Calculations on the etch step (*Ge)SiCl3 + Cl(g) → *Ge• + SiCl4(g) (Cl• breaking the last Si-Ge back bond, from the Si side; once the site has reacted with 2 Cl2; Ge in place of three of the site's Si neighbours) on (2×1)-reconstructed Si(100) carrying one Cl on every dimer atom (1.18 nm² cell) with RPBE//r2SCAN+rVV10 (remark: r2SCAN+rVV10 missed its lab check on barriers; a lower path may exist; includes the strain of a crowded layer; semilocal DFT tends to lower or remove radicals' barriers; without the halogen atom's spin-orbit coupling) yield a transition-state energy (relative to the separated reactants) of 0.28 eV.

With RPBE//rev-vdW-DF2, we obtain for the reaction HCHO* → CH2* + O* on Si-terminated CoSi2(111) (remark: not checked against measurements) a reaction energy (each species adsorbed separately) of -0.48 eV.

Calculations on the etch step (*Si)2SiF2 + HF(g) → (*Si)SiF3 + *SiH (HF breaking the Si-Si back bond; once the site has reacted with 1 F2) on (100)-oriented Si₀.₅Ge₀.₅ with a 2×1 surface whose dimer atoms each carry one F (at the Si that starts bonded to F at 1.59, F at 1.59, Si at 2.33 and Si at 2.34 Å, whose 2.34 Å bond breaks, 1.22 nm² cell) with HSE06-D3(BJ)//r2SCAN+rVV10 with a ωB97M-V cluster correction (remark: r2SCAN+rVV10 missed its lab check on barriers; one random arrangement of the alloy) yield an activation barrier (from the adsorbed state) of 1.68 eV, a transition-state energy (relative to the separated reactants) of 1.26 eV and a reverse barrier of 2.55 eV.

With HSE06 on r2SCAN geometries, we obtain for a Ga atom (neighbours O at 1.85 and 1.89 Å; H at 1.55 Å; nearest metal Zn at 2.69 Å; 1.55 Å from the defect) at an O vacancy holding one H (charge 0; as H on metal; the missing O was bonded to 1 In, 1 Ga and 1 Zn; nearest metals Ga at 1.6 Å, In at 1.8 Å, Ga at 2.6 Å, Ga at 3.5 Å and Ga at 3.6 Å) in amorphous-phase InGaZnO₄ (remark: not checked against measurements; a learned potential made the glass; the structure isn't a minimum in HSE06; this method's Ga and In couplings were 30 to 70% too small in two measured radicals; the isotropic part lacks core polarization; this form is never the stable one in HSE06) an isotropic ⁶⁹Ga hyperfine coupling of -7.0 MHz, a principal ⁶⁹Ga hyperfine value (smallest in size) of -87.0 MHz, a principal ⁶⁹Ga hyperfine value (middle in size) of -94.0 MHz and a principal ⁶⁹Ga hyperfine value (largest in size) of 160 MHz.

Calculations on an unsupported (100) nanosheet comprising 8 cationic layers of orthorhombic Pca21-ZrO₂ (polar axis c, in-plane lattice relaxed, with areas as cut, bare) with HSE06 on r2SCAN+rVV10 geometries (remark: not checked against measurements; the film left that phase as it relaxed, and what it became depends on the search) yield an excess energy per surface area (mean of both faces, relative to the crystal) of 1.047 J/m², an energy relative to the bulk monoclinic (P21/c) phase of 272.9 meV per cation and a magnitude of the difference between its faces' vacuum levels of 0.00 eV.

With r2SCAN-D4//ωB97X-D3(BJ), we obtain for the dissociative attachment of a free electron to TiF₂Cl (gas phase, products TiFCl⁻ and F) (remark: not checked against measurements; a ground state's spin is unsure) a thermochemical threshold energy at 0 K of 5.38 eV.

Calculations on polar orthorhombic (Pca21) HfO₂ with Si on 6.25% of the cation sites (clamped to the polar phase's (001) plane at -2% biaxial strain, in its own lowest orientation, one quasi-random Hf30Si2O64 cell) with r2SCAN+rVV10 (remark: not checked against measurements) yield an energy relative to the polar Pca21 film of 0.0 meV per formula unit.

With rev-vdW-DF2, we obtain for NHNH adsorbed on Mo/N-terminated β-Mo2N(001) (remark: this method missed its lab check) an adsorption energy (negative if bound) of -3.62 eV and a formation energy (against NH3(g) and H2(g)) of -0.37 eV.